DFT results

1. initially bare monoclinic HfO2(-111), after adding 10.7 HF per nm², one impact of a neutral 50 eV Ar atom, perpendicular impact on a slab at 0 K, lateral offsets of 1.26 Å from H lying 0.3 Å below the uppermost host atom and 1.79 Å from F lying 0.2 Å below it, depth negative above that atom: r2SCAN molecular dynamics (remark: the total energy wasn't well conserved; one trajectory, not a mean) E_k(slab) after 0.8 fs 0.00 eV, E_k(slab) after 5 fs 0.00 eV, E_k(slab) after 9.2 fs 0.01 eV, E_k(slab) after 13.5 fs 0.19 eV, E_k(slab) after 17.9 fs 1.51 eV, E_k(slab) after 22.5 fs 3.84 eV